Calculated properties

At the DD-PBE0 on HSE06 geometries level, a Na–vacancy defect pair (Na_Mg–V_O) in magnesium monoxide (q = 0, S = 1/2, near-C4v symmetry) shows a total spin population on the Mg atoms of 0.67 electrons, a total spin population on the Na atoms of 0.11 electrons and a total spin population on the O atoms of 0.22 electrons.